DFT results

With r2SCAN, we obtain for Ir2La2P3Pt2 (I-4m2, tetragonal) a La 5d contribution to N(EF) in states per eV per La atom of 0.66, a La 4f contribution to N(EF) in states per eV per La atom of 0.092, an Ir 5d contribution to N(EF) in states per eV per Ir atom of 0.35, a Pt 5d contribution to N(EF) in states per eV per Pt atom of 0.25 and a P 3p contribution to N(EF) in states per eV per P atom of 0.25.
With r2SCAN, we obtain for AuIr2Zr2 (P4/mbm, tetragonal) a Zr 4d contribution to N(EF) in states per eV per Zr atom of 0.70, an Ir 5d contribution to N(EF) in states per eV per Ir atom of 0.31 and an Au 5d contribution to N(EF) in states per eV per Au atom of 0.058.
Calculations on CuIr2Sc4 (R-3m, rhombohedral) with r2SCAN yield a Sc 3d contribution to N(EF) in states per eV per Sc atom of 0.65, an Ir 5d contribution to N(EF) in states per eV per Ir atom of 0.13 and a Cu 3d contribution to N(EF) in states per eV per Cu atom of 0.095.
Calculations on Al3C4Zr2 (P63/mmc, hexagonal) with r2SCAN yield a Zr 4d contribution to N(EF) in states per eV per Zr atom of 0.30, an Al 3p contribution to N(EF) in states per eV per Al atom of 0.009 and a C 2p contribution to N(EF) in states per eV per C atom of 0.061.
Calculations on Mn5Ta4W (P4/mmm, tetragonal) with r2SCAN yield a Ta 5d contribution to N(EF) in states per eV per Ta atom of 0.17, a W 5d contribution to N(EF) in states per eV per W atom of 0.41 and a Mn 3d contribution to N(EF) in states per eV per Mn atom of 0.28.
With r²SCAN+rVV10, we obtain for Bi2NSr4 (Cmmm, orthorhombic) a Sr 4d contribution to N(EF) in states per eV per Sr atom of 0.22, a Bi 6s contribution to N(EF) in states per eV per Bi atom of 0.029, a Bi 6p contribution to N(EF) in states per eV per Bi atom of 1.10 and a N 2p contribution to N(EF) in states per eV per N atom of 0.50.
With r2SCAN, we obtain for Mn3Pd4Pt (Cmmm, orthorhombic) a Mn 3d contribution to N(EF) in states per eV per Mn atom of 0.19, a Pd 4d contribution to N(EF) in states per eV per Pd atom of 0.23 and a Pt 5d contribution to N(EF) in states per eV per Pt atom of 0.52.
With r2SCAN, we obtain for Fe6Ni5Pt (Cmmm, orthorhombic) a Fe 3d contribution to N(EF) in states per eV per Fe atom of 0.64, a Ni 3d contribution to N(EF) in states per eV per Ni atom of 0.39 and a Pt 5d contribution to N(EF) in states per eV per Pt atom of 0.22.
Calculations on Sc6FeS2 (P-62m) with r2SCAN yield a Sc 3d contribution to N(EF) in states per eV per Sc atom of 1.03, a Fe 3d contribution to N(EF) in states per eV per Fe atom of 0.55 and a S 3p contribution to N(EF) in states per eV per S atom of 0.039.
Calculations on GeTe8V4 (F-43m, cubic) with r²SCAN+rVV10 yield a Ge 4s contribution to N(EF) in states per eV per Ge atom of 0.17, a Ge 4p contribution to N(EF) in states per eV per Ge atom of 0.41, a V 3d contribution to N(EF) in states per eV per V atom of 2.63, a Te 5s contribution to N(EF) in states per eV per Te atom of 0.030 and a Te 5p contribution to N(EF) in states per eV per Te atom of 0.25.
Calculations on EuIn2 (P63/mmc) with r2SCAN yield a Eu 5d contribution to N(EF) in states per eV per Eu atom of 0.15, a Eu 4f contribution to N(EF) in states per eV per Eu atom of 0.15, an In 5s contribution to N(EF) in states per eV per In atom of 0.006 and an In 5p contribution to N(EF) in states per eV per In atom of 0.068.
Calculations on Fe2NiPd6 (Fmmm, orthorhombic) with r2SCAN yield a Fe 3d contribution to N(EF) in states per eV per Fe atom of 0.38, a Ni 3d contribution to N(EF) in states per eV per Ni atom of 0.85 and a Pd 4d contribution to N(EF) in states per eV per Pd atom of 0.32.
Calculations on InSr4Zn3 (Pmm2, orthorhombic) with r2SCAN yield a Sr 4d contribution to N(EF) in states per eV per Sr atom of 0.90, a Zn 3d contribution to N(EF) in states per eV per Zn atom of 0.006, an In 5s contribution to N(EF) in states per eV per In atom of 0.024 and an In 5p contribution to N(EF) in states per eV per In atom of 0.98.
Calculations on B6Ti4V (Cmmm, orthorhombic) with r2SCAN yield a Ti 3d contribution to N(EF) in states per eV per Ti atom of 0.86, a V 3d contribution to N(EF) in states per eV per V atom of 1.21 and a B 2p contribution to N(EF) in states per eV per B atom of 0.078.
Calculations on FeIr2 (Cm, monoclinic) with r2SCAN yield a Fe 3d contribution to N(EF) in states per eV per Fe atom of 0.47 and an Ir 5d contribution to N(EF) in states per eV per Ir atom of 0.69.
With r2SCAN, we obtain for La2Pd4Sb3Zn (P-4m2, tetragonal) a La 5d contribution to N(EF) in states per eV per La atom of 0.73, a La 4f contribution to N(EF) in states per eV per La atom of 0.11, a Pd 4d contribution to N(EF) in states per eV per Pd atom of 0.21, a Zn 3d contribution to N(EF) in states per eV per Zn atom of 0.007, a Sb 5s contribution to N(EF) in states per eV per Sb atom of 0.027 and a Sb 5p contribution to N(EF) in states per eV per Sb atom of 0.34.